| Formula | Symmetry | System | Functional | Result |
|---|---|---|---|---|
| VMo11 | Immm | (001)-oriented surface, 19.8 Å slab | HSE06 | DOS within ~0.2 eV of EF 0.518 states/eV per atom |
| MgAl2GeN4 | I-42m | (100) surface, 11.3 Å film | PET-OMat-S (machine-learned potential) | γ_surf 3.33 J/m^2 |